Computed values

## Al2Cu (space group Immm), (110) surface, 4.5 Å film
DFT (LDA) results
remark: doubtful: it includes the strain energy of another functional's geometry
surface energy: 1.0 J/m²

## (100) Ru₂SrAs₂ surface (space group I4/mmm), 4.2 Å film
MACE-MPA-0 (machine-learned potential) results
surface energy: 1.1 J/m²

## (0001) corundum-type In₂O₃ surface, 9.6 Å film
DFT-PBE results
remark: doubtful: it includes the strain energy of another functional's geometry
surface energy: 1.2 J/m²

## Nb2RuPt (space group P4/mmm), (110) surface, 4.0 Å film
DFT-PBEsol results
surface energy: 2.6 J/m²

## zircon-type ScPO4 (space group I41/amd), (110) surface, 4.7 Å film
PW91 results
remark: doubtful: it includes the strain energy of another functional's geometry
surface energy: 0.7 J/m²

## (010) SnAg₂BaS₄ surface (space group I222), 7.1 Å film
DFT-PBEsol results
surface energy: 0.3 J/m²

## (010) Ge₂SiC₃ surface (space group Cm), 4.8 Å film
DFT-PBE results
surface energy: 1.0 J/m²

## (100) TiWO₄ surface (space group Pmma), 3.9 Å film
DFT-PBEsol results
surface energy: 0.7 J/m²